First-principles data

| compound | space group | case | functional | result |
|---|---|---|---|---|
| LiH | Fm-3m | -3% uniaxial deformation along [110] | PBE+D3(BJ) | E_strain 2.400 meV/atom; applied uniaxial stress (σ > 0 for tension) -3.611 GPa |
| beta-quartz SiO2 | - | under biaxial strain of +2% in the (11-20) plane | non-SCC DFTB (tight binding) | E_strain 7.065 meV/atom; mean in-plane stress (negative in compression) 4.353 GPa |
| Al2PAs | R3m | +1.5% uniaxial strain along [11-20] | SevenNet-l3i5+D3(BJ) (machine-learned potential) | E_strain 1.478 meV/atom; applied uniaxial stress (σ > 0 for tension) 1.480 GPa |
| In4As3Sb | Cm | -1.6% uniaxial strain along [100] | PBEsol | E_strain 1.895 meV/atom; applied uniaxial stress (σ > 0 for tension) -1.233 GPa |
| ordered Si0.5Ge0.5 | P-6m2 | under biaxial strain of -1.5% in the (10-10) plane | AM05 | E_strain 5.839 meV/atom; mean in-plane stress (negative in compression) -2.990 GPa |
| Pt2Si3 | P63/mmc | +1% uniaxial deformation along [1-100] | PET-OMat-S (machine-learned potential) | E_strain 0.471 meV/atom; applied uniaxial stress (σ > 0 for tension) 0.930 GPa |
| Bi2Sb4Se2Te7 | C2/m | +1.6% uniaxial deformation along [010] | LDA | E_strain 1.330 meV/atom; applied uniaxial stress (σ > 0 for tension) 0.866 GPa |
| Cs2SnI6 double perovskite | - | under biaxial strain of +1.5% in the (001) plane | PBEsol+D3 | E_strain 1.013 meV/atom; mean in-plane stress (negative in compression) 0.261 GPa |